Calculated properties

When Rh3Pt/Ru(0001) at −2% strain, 250 °C, 1000 Pa is calculated with VASP (RPBE), the lowest exchange energy E_ex with the second layer is 0.28 eV, the ΔE‡(O + H) is 1.18 eV, the E_act for OH + H is 0.78 eV and the log10 of the surface cleaning time in seconds is -0.11.
We ran our DFT code (PBE) on Pt3Ag/Re(0001) at −1.5% strain, 120 °C and found that its lowest exchange energy E_ex with the second layer is 0.83 eV, its M-CO stretch of top-site CO is 448 cm-1 and its atop CO C-O stretch is 2043 cm-1.
When the Rh(111)-supported Rh3Sn overlayer (applied strain −1%, 90 °C, 100 Pa) is calculated with our DFT code (PBE), the lowest exchange energy E_ex with the second layer is 0.89 eV, the E_act for OH + H is 0.72 eV and the log10 of the surface cleaning time in seconds is -0.76.
When Ni3Pd on Ni(111) at 50 °C is calculated with VASP (RPBE), the lowest exchange energy E_ex with the second layer is 0.60 eV, the adsorption energy per adsorbed CO is -1.34 eV, the atop CO C-O stretch is 2037 cm-1 and the adsorbed CO coverage is 0.50 ML.
When Au3Pd/Pd/Pt(111) at −1% strain, 150 °C is calculated with RPBE, the lowest exchange energy E_ex with the second layer is 0.29 eV and the adsorption energy per adsorbed CO is -0.815 eV.
When Pt3Pd-covered Ru(0001) at P = 2000 Pa and T = 115 °C is calculated with our DFT code (PBE), the lowest exchange energy E_ex with the second layer is 0.79 eV, the ΔE‡(O + H) is 0.74 eV, the E_act for OH + H is 0.34 eV and the log10 of the surface cleaning time in seconds is -3.31.
We ran our DFT code (PBE) on the Pt-terminated Pt/Ir bilayer on Pd(111) at an imposed strain ε = −2% and found that its lowest exchange energy E_ex with the second layer is 0.22 eV, its ORR overpotential is 0.669 V, its hydrogen evolution reaction (HER) overpotential is 0.26 V and its U_diss is 1.35 V.
We ran RPBE on Pt/Ru(0001) under −1.5% strain at 400 °C and 3 Pa and found that its lowest exchange energy E_ex with the second layer is 0.99 eV, its ΔE‡(O + H) is 0.71 eV and its E_act for OH + H is 0.29 eV.
We ran our DFT code (PBE) on the Pt3Ge/Ru(0001) system at a strain of −1% and a temperature of 200 °C and found that its lowest exchange energy E_ex with the second layer is 0.95 eV, its M-CO stretch of top-site CO is 458 cm-1, its atop CO C-O stretch is 2067 cm-1, its desorption temperature T_des is 311 K and its adsorbed CO coverage is 0.095 ML.
We ran our DFT code (PBE) on the Cu3Pd overlayer on Ni-covered Cu(111) held at 150 °C and found that its lowest exchange energy E_ex with the second layer is 0.22 eV, its adsorption energy per adsorbed CO is -1.39 eV and its atop CO C-O stretch is 2060 cm-1.
We ran our DFT code (PBE) on the Ir3Pt/Ir(111) surface and found that its lowest exchange energy E_ex with the second layer is 0.44 eV, its OH adsorption energy relative to the scaling line is 0.13 eV, its ORR overpotential is 1.11 V and its U_diss is 1.16 V.
We ran our DFT code (PBE) on Rh/Ru(0001) under +1.5% strain at 290 °C and 10000 Pa and found that its lowest exchange energy E_ex with the second layer is 0.40 eV, its ΔE‡(O + H) is 1.25 eV, its E_act for OH + H is 0.83 eV and its log10 of the surface cleaning time in seconds is -2.51.